Calculated properties

r²SCAN+rVV10 run on NiCl2(10-14) with a single NiCl2 unit added, reaction Ni* + 2 Cl* + 2 CH4(g) → Ni(CH3)2(g) + 2 HCl(g) at the added Ni atom (originally bonded to 4 Cl), surface area of 1.44 nm² per cell (remark: this method missed its lab check on which materials etch; another spin state is close in energy) finished: overall reaction energy per atom removed = 5.12 eV
HSE06-D3(BJ)//r²SCAN+rVV10 run on chlorinated monoclinic HfO2(-111), with 9.2 Cl per nm², reaction Hf* + 4 Cl* + 4 HI(g) → Hf vacancy + HfI4(g) + 4 HCl(g) at a top Hf atom (originally bonded to 4 O and 3 Cl), 1.31 nm² cell (remark: r2SCAN+rVV10 missed its lab check on which materials etch; includes the strain of a crowded layer; may include a rearrangement of the surface) finished: overall reaction energy per atom removed = 2.21 eV
RPBE//r²SCAN+rVV10 run on periodic bulk crystal of LaF3 (space group P-3c1), etch reaction LaF3(s) + 2 HCl(g) → LaFCl2(g) + 2 HF(g) (remark: only r2SCAN+rVV10 has a lab check's verdict) finished: overall reaction energy per atom removed = 2.55 eV
ωB97M-V//r²SCAN+rVV10 run on SnF4(001) surface, reaction Sn* + 4 F* + 3 Al(CH3)3(g) → Sn vacancy + SnF(CH3)3(g) + 3 AlF(CH3)2(g) at a top Sn atom (originally bonded to 6 F), surface area of 1.65 nm² per cell (remark: r2SCAN+rVV10 missed its lab check on which materials etch) finished: overall reaction energy per atom removed = -0.21 eV
RPBE//r²SCAN+rVV10 run on fluorinated anatase TiO2(101), with 10.3 F per nm², reaction Ti* + 4 F* + HCl(g) → Ti vacancy + TiF3Cl(g) + HF(g) at a top Ti atom (originally bonded to 4 O and 2 F), 1.16 nm² cell (remark: r2SCAN+rVV10 missed its lab check on which materials etch) finished: overall reaction energy per atom removed = 1.42 eV
rev-vdW-DF2//r²SCAN+rVV10 run on fluorinated bixbyite In2O3(111), F areal density 3.4 × 10¹⁴ cm⁻², reaction In* + 3 F* + 3 HBr(g) → In vacancy + InBr3(g) + 3 HF(g) at a top In atom (originally bonded to 3 O and 3 F), surface area of 1.78 nm² per cell (remark: r2SCAN+rVV10 missed its lab check on which materials etch) finished: overall reaction energy per atom removed = 3.14 eV
ωB97M-V//r²SCAN+rVV10 run on a-ZrF4, reaction Zr* + 4 F* + Hhfac(g) → Zr vacancy + ZrF3(hfac)(g) + HF(g) at a top Zr atom (originally bonded to 6 F), surface area of 1.39 nm² per cell (remark: r2SCAN+rVV10 missed its lab check on which materials etch; one site of one small amorphous model) finished: overall reaction energy per atom removed = 2.85 eV
rev-vdW-DF2//r²SCAN+rVV10 run on periodic bulk crystal of BaF2 (space group Fm-3m), etch reaction BaF2(s) + 2 PEt3(g) → BaF2(PEt3)2(g) (remark: only r2SCAN+rVV10 has a lab check's verdict) finished: overall reaction energy per atom removed = 2.51 eV
r²SCAN+rVV10 run on bare hexagonal La2O3(0001), reaction La* + 3 Hacac(g) → La vacancy holding 3 H + La(acac)3(g) at a top La atom (originally bonded to 6 O), 1.20 nm² cell (remark: this method missed its lab check on which materials etch) finished: overall reaction energy per atom removed = -1.80 eV
ωB97M-V//r²SCAN+rVV10 run on periodic bulk crystal of NiO (space group Fm-3m), etch reaction NiO(s) + 2 HCl(g) + 2 NMe3(g) → NiCl2(NMe3)2(g) + H2O(g) (remark: only r2SCAN+rVV10 has a lab check's verdict) finished: overall reaction energy per atom removed = -1.62 eV
ωB97M-V//r²SCAN+rVV10 run on HfF4(100) with a single HfF4 unit added, reaction Hf* + 4 F* + Hacac(g) → HfF3(acac)(g) + HF(g) at the added Hf atom (originally bonded to 6 F), surface area of 1.52 nm² per cell (remark: r2SCAN+rVV10 missed its lab check on which materials etch) finished: overall reaction energy per atom removed = 1.79 eV
ωB97M-V//r²SCAN+rVV10 run on periodic bulk crystal of SnO2 (space group P42/mnm), etch reaction SnO2(s) + 4 Hacac(g) → Sn(acac)4(g) + 2 H2O(g) (remark: only r2SCAN+rVV10 has a lab check's verdict) finished: overall reaction energy per atom removed = 1.04 eV
ωB97M-V//r²SCAN+rVV10 run on YF3(010) surface, reaction Y* + 3 F* + 3 Si(CH3)3(OCH3)(g) → Y vacancy + Y(OCH3)3(g) + 3 SiF(CH3)3(g) at a top Y atom (originally bonded to 8 F), surface area of 1.66 nm² per cell (remark: r2SCAN+rVV10 missed its lab check on which materials etch) finished: overall reaction energy per atom removed = 6.84 eV
HSE06-D3(BJ)//r²SCAN+rVV10 run on fluorinated monoclinic ZrO2(-111), with 18.0 F per nm², reaction Zr* + 4 F* + 3 Sn(acac)2(g) → Zr vacancy + ZrF(acac)3(g) + 3 SnF(acac)(g) at a top Zr atom (originally bonded to already come out onto the surface, 6.4 Å from its site, and has 6 F), in a rebuilt form of the surface, 1.33 nm² cell (remark: r2SCAN+rVV10 missed its lab check on which materials etch; the surface has many rebuilt forms, and lower ones may exist; the surface is metastable, as it has a lower form) finished: overall reaction energy per atom removed = 1.63 eV
HSE06-D3(BJ)//r²SCAN+rVV10 run on bare (10-10) surface of wurtzite ZnO, reaction Zn* + 2 HCl(g) + 2 NMe3(g) → Zn vacancy holding 2 H + ZnCl2(NMe3)2(g) at a top Zn atom (originally bonded to 3 O), surface area of 1.34 nm² per cell (remark: not checked against measurements) finished: overall reaction energy per atom removed = -3.23 eV
HSE06-D3(BJ)//r²SCAN+rVV10 run on periodic bulk crystal of MgCl2 (space group R-3m), etch reaction MgCl2(s) + CF3COOH(g) → MgCl(CF3COO)(g) + HCl(g) (remark: only r2SCAN+rVV10 has a lab check's verdict) finished: overall reaction energy per atom removed = 2.60 eV
r²SCAN+rVV10 run on bare Cr2O3(01-12), reaction Cr* + 3 Hhfac(g) → Cr vacancy holding 3 H + Cr(hfac)3(g) at a top Cr atom (originally bonded to 5 O), 1.32 nm² cell (remark: this method missed its lab check on which materials etch) finished: overall reaction energy per atom removed = -2.64 eV
r²SCAN+rVV10 run on periodic bulk crystal of HfF4 (space group C2/c), etch reaction HfF4(s) + 3 CH3OH(g) → HfF(OCH3)3(g) + 3 HF(g) finished: overall reaction energy per atom removed = 4.04 eV
rev-vdW-DF2//r²SCAN+rVV10 run on periodic bulk crystal of MnCl2 (space group R-3m), etch reaction MnCl2(s) + Hacac(g) → MnCl(acac)(g) + HCl(g) (remark: only r2SCAN+rVV10 has a lab check's verdict) finished: overall reaction energy per atom removed = 1.80 eV
rev-vdW-DF2//r²SCAN+rVV10 run on SrF2(111) surface, reaction Sr* + 2 F* + 2 SiH4(g) → Sr vacancy + SrH2(g) + 2 SiH3F(g) at a top Sr atom (originally bonded to 7 F), surface area of 1.29 nm² per cell (remark: r2SCAN+rVV10 missed its lab check on which materials etch) finished: overall reaction energy per atom removed = 8.61 eV
RPBE//r²SCAN+rVV10 run on LaCl3(10-10) surface, reaction La* + 3 Cl* + 2 CH4(g) → La vacancy + LaCl(CH3)2(g) + 2 HCl(g) at a top La atom (originally bonded to 8 Cl), surface area of 1.96 nm² per cell (remark: r2SCAN+rVV10 missed its lab check on which materials etch) finished: overall reaction energy per atom removed = 7.55 eV
rev-vdW-DF2//r²SCAN+rVV10 run on fluorinated α-phase Al2O3(0001) with 15.3 F per square nanometre, reaction Al* + 3 F* + 3 H2O(g) → Al vacancy + Al(OH)3(g) + 3 HF(g) at a top Al atom (originally bonded to 3 O and 3 F), surface area of 1.37 nm² per cell (remark: r2SCAN+rVV10 missed its lab check on which materials etch) finished: overall reaction energy per atom removed = 5.41 eV
HSE06-D3(BJ)//r²SCAN+rVV10 run on periodic bulk crystal of MgO (space group Fm-3m), etch reaction MgO(s) + 2 HCl(g) + PMe3(g) → MgCl2(PMe3)(g) + H2O(g) (remark: only r2SCAN+rVV10 has a lab check's verdict) finished: overall reaction energy per atom removed = 0.42 eV
r²SCAN+rVV10 run on bulk PdCl2 (space group Pnnm), etch reaction PdCl2(s) + PMe3(g) → PdCl2(PMe3)(g) finished: overall reaction energy per atom removed = -0.35 eV
HSE06-D3(BJ)//r²SCAN+rVV10 run on bulk MnO (space group R-3m), etch reaction MnO(s) + 2 Hacac(g) → Mn(acac)2(g) + H2O(g) (remark: only r2SCAN+rVV10 has a lab check's verdict) finished: overall reaction energy per atom removed = 0.21 eV
HSE06-D3(BJ)//r²SCAN+rVV10 run on CdF2(111) surface, reaction Cd* + 2 F* + Hhfac(g) → Cd vacancy + CdF(hfac)(g) + HF(g) at a top Cd atom (originally bonded to 7 F), surface area of 1.50 nm² per cell (remark: r2SCAN+rVV10 missed its lab check on which materials etch) finished: overall reaction energy per atom removed = 3.76 eV
RPBE//r²SCAN+rVV10 run on δ-ZnCl2(100), reaction Zn* + 2 Cl* + C2H6(g) → Zn vacancy + ZnCl(C2H5)(g) + HCl(g) at a top Zn atom (originally bonded to 4 Cl), 1.82 nm² cell (remark: r2SCAN+rVV10 missed its lab check on which materials etch) finished: overall reaction energy per atom removed = 2.55 eV
HSE06-D3(BJ)//r²SCAN+rVV10 run on periodic bulk crystal of NiF2 (space group P42/mnm), etch reaction NiF2(s) + Hacac(g) → NiF(acac)(g) + HF(g) (remark: only r2SCAN+rVV10 has a lab check's verdict) finished: overall reaction energy per atom removed = 2.41 eV
RPBE//r²SCAN+rVV10 run on periodic bulk crystal of InF3 (space group R-3c), etch reaction InF3(s) + 2 HCOOH(g) → InF(HCOO)2(g) + 2 HF(g) (remark: only r2SCAN+rVV10 has a lab check's verdict) finished: overall reaction energy per atom removed = 1.25 eV
rev-vdW-DF2//r²SCAN+rVV10 run on periodic bulk crystal of MgF2 (space group P42/mnm), etch reaction MgF2(s) + HNMe2(g) → MgF(NMe2)(g) + HF(g) (remark: only r2SCAN+rVV10 has a lab check's verdict) finished: overall reaction energy per atom removed = 5.22 eV
rev-vdW-DF2//r²SCAN+rVV10 run on periodic bulk crystal of LiF (space group Fm-3m), etch reaction LiF(s) + HCOOH(g) → Li(HCOO)(g) + HF(g) (remark: only r2SCAN+rVV10 has a lab check's verdict) finished: overall reaction energy per atom removed = 2.37 eV
r²SCAN+rVV10 run on amorphous AlF3, reaction Al* + 3 F* + HNMe2(g) → Al vacancy + AlF2(NMe2)(g) + HF(g) at a top Al atom (originally bonded to 5 F), 1.39 nm² cell (remark: this method missed its lab check on which materials etch; one site of one small amorphous model) finished: overall reaction energy per atom removed = 5.28 eV